Formula, Symmetry, lab value, Method, Formation energy [eV/atom]
Cu2BrCl3, C2/m, -, r2SCAN+rVV10, -0.7
LiICl6, "C2/m, no. 12", -, r2SCAN+rVV10, -0.7
Lu(IO3)3, "P2_1/c, no. 14", Lu(IO3)3 (phase not stated): formation enthalpy = -1339 kJ/mol (298.15 K), r2SCAN, -1.0
MoAuAl2, P4/mmm, -, r2SCAN, -0.3